reduced-density amorphous InGaZnO4 (ρ = 5.53 g cm⁻³), In atom (neighbours O at 2.04, 2.15, 2.17, 2.21 and 2.26 Å; nearest metal In at 3.07 Å; 4.82 Å from the defect) at an O vacancy (charge +1; the missing O was bonded to 1 In and 2 Ga; nearest metals Ga at 1.7 Å, In at 1.8 Å, Ga at 2.5 Å, Zn at 3.4 Å and In at 3.4 Å); HSE06 on r2SCAN geometries (remark: a learned potential made the glass; this form is never the stable one in HSE06); integrated s spin density within the atom's PAW sphere 0.004 electrons; p component of the local spin magnetization in the PAW sphere 0.003 electrons; net spin of d character in the atom's projector augmented-wave sphere 0.001 electrons